Computed values

BEEF-vdW run on CdMg₃O₄ [Cmmm], under 15 GPa finished: volume = 9.9 Å³ per atom